Calculated properties

## Sn2MnTe4 (C2/m), spins parallel
HSE06 results
net magnetization: 0.54 Bohr magnetons per atom